Simulation summary

Q: What does a mean-field microkinetic model on r2SCAN+rVV10//rev-vdW-DF2 (worse than guessing on published processes) give for thermal ALD of ScSi on Sc/Si-terminated ScSi(010) (axes c < a < b) from Sc(Me-amd)Cp2, then Si3H8 (doses: 10 Pa for 2 s then 100 Pa for 10 s, with 5 s purges, Me-amd: N,N'-dimethylacetamidinate) (remark: this model missed its lab check; the model has no silicide that is richer in Si; the precursor already loosens a ligand as it lands; the model has no sink for the precursor's carbon, so any that stays limits growth; no growth of ScSi, with solid SiC favoured; that may be false, as this functional puts deposition too far uphill)?
A: The net Sc GPC at 100 °C is 0.00 atoms/nm², the net Sc GPC at 200 °C is 0.00 atoms/nm², the net Sc GPC at 300 °C is 0.00 atoms/nm² and the net Sc GPC at 400 °C is 0.00 atoms/nm².